DFT results

r2SCAN meta-GGA predicts that the (100) CuGe2As3 surface (Imm2) (7.9 Å thick layer) has a specific surface energy of 0.7 J/m2.
PBEsol0 predicts that a neutral Ga vacancy (site 1 of 2) in SrGa4O7 (Pmn2_1) (supercell of 48 atoms) (remark: doubtful) has a computed widest gap in the density of states around E_F of 3.381 eV.
GGA-PBEsol predicts that the (100) Y2Pt2Bi surface (P4/mbm) (3.9 Å thick layer) has an electron work function of 4.0 eV.
r²SCAN+rVV10 predicts that Cr replacing Mg in rock-salt MgO (1 in every 27 substituted) has a total spin moment per cell of 4 μ_B and a largest on-site spin moment of 3.312 μ_B.
GGA-PBEsol gives the (10-10) Ti5Ta surface (P-62m) (17.4 Å thick layer) a specific surface energy of 2.0 J/m2.
PET-MAD-S 1.6 (machine-learned potential) predicts that the (010) Pd3As2 surface (Ibam) (20.5 Å thick layer) has a specific surface energy of 0.7 J/m2.
r²SCAN+D3(BJ) predicts that SnBiSe3 (R-3) has a threshold energy for strong absorption (10 per micrometer) of 1.550 eV, a 589 nm reflectivity of 38.99 %, an index of refraction at 589 nm of 4.166, a 589 nm extinction coefficient of 0.793, an index of refraction at 193 nm of 1.419 and a 193 nm extinction coefficient of 1.783.
HSE06 hybrid DFT gives a neutral Br vacancy in RbLiAg2Br4 (I222) (32-atom cell) a computed widest gap in the density of states around E_F of 2.108 eV and a computed HOMO-LUMO gap of 0.000 eV.